According to DFT (PBEsol), phosphorus substituted for molybdenum at the (114)[1-10] symmetrical tilt grain boundary in C11b-structured MoSi2 (Γ = 1/0.81 atoms/nm²) (remark: not checked against measurements; the solute relaxes over 1 Å off that site) has a segregation energy from a substitutional site in bulk MoSi2 (negative if bound) (most stable site) of -2.58 eV.